free-standing single-layer hexagonal BN, one impact of a neutral 25 eV H atom, incident along the normal, on a line that passes 0.71 Å from B at the top and 0.73 Å from N at the top, slab at 0 K, at the moment of the greatest force on the projectile by HSE06 on r2SCAN geometries (remark: not checked against measurements; one trajectory, not a mean) => E_pot − E_pot(slab at rest, projectile at ∞) 10.62 eV